First-principles data

1. Ni monomer at an A step (square microfacet) on Hf(0001): r2SCAN+rVV10 (remark: the slab's magnetism may be an artefact) total-energy difference, adatom at the base of the step minus adatom on the terrace -0.772 eV
2. Mn monomer at an A step (square microfacet) on Al(111): r2SCAN+rVV10 (remark: the adatom is metastable, as it's lower once it enters or rearranges the surface) total-energy difference, adatom at the base of the step minus adatom on the terrace -1.016 eV
3. Ru monomer at an A step (square microfacet) on Mg(0001): PBEsol (remark: the adatom is metastable, as it's lower once it enters or rearranges the surface) total-energy difference, adatom at the base of the step minus adatom on the terrace -1.486 eV